Computed values

compound & symmetry & method & remark & κe at 300 K (Wiedemann–Franz, PBEsol) [W/(m·K)] & bulk/shear modulus ratio & longitudinal acoustic velocity [km/s] & transverse sound velocity [km/s] & average elastic wave velocity vm [km/s] & θD [K] & theoretical minimum κL [W/(m·K)] \\
\hline
Mn₃Al₂Ge & Cmmm, No. 65 & r²SCAN & metallic, and in good metals electrons carry most of the heat & 17 & 1.32 & 5.98 & 3.67 & 4.05 & 502 & 1.3 \\